DFT results

crystal, system, method, remark, van der Waals footprint of the molecules as a fraction of the surface area, maximum pinhole diameter [angstrom], mean z_top of the molecules above the surface [angstrom]
hydroxylated monoclinic HfO2(-111) surface with 2.3 terminal and 2.3 bridging OH groups per nm², "inhibitor layer of aniline (bound by aniline + OH* → C6H6N* + H2O), inhibitor coverage 0.8 nm⁻² (molecules), 1.31 nm² cell", r2SCAN+rVV10, -, 0.26, 7.9, 3.2
"Si0.5Ge0.5(100):OH,H with OH on Si and H on Ge in each dimer, alternating sides along the row", "inhibitor layer of butanethiol (bound by BuSH → C4H9S* + H*, opening a bond of the surface), inhibitor coverage 0.8 nm⁻² (molecules), 1.22 nm² cell", r2SCAN+rVV10, this layer may not form, 0.30, 7.9, 3.8
"Mo(110)-(2×1)-O (0.5 ML, threefold hollow sites)", "inhibitor layer of aniline (bound by aniline → C6H6N* + ½ H2), inhibitor coverage 0.6 nm⁻² (molecules), 1.82 nm² cell", r2SCAN+rVV10, -, 0.19, 10.4, 3.6
"wz-CoO(0001) with 5.7 bridging OH nm⁻², as a model of the native oxide on cobalt", "inhibitor layer of bis(dimethylamino)dimethylsilane (bound by SiMe2(NMe2)2 + H* → SiC4H12N* + C2H7N), inhibitor coverage 0.7 nm⁻² (molecules), 1.40 nm² cell", r2SCAN+rVV10, this form may be reached only by further steps, 0.29, 7.5, 4.0
amorphous Al2O3 surface with an OH density of 7.2 nm⁻², "full inhibitor layer of (3-aminopropyl)triethoxysilane (bound by APTES + H* → SiC7H18NO2* + C2H6O), inhibitor coverage 0.9 nm⁻² (molecules), 1.11 nm² cell", r2SCAN+rVV10, one more molecule would fit; one patch of a glass that a learned potential made; the slab has a lower form, 0.58, 5.1, 3.6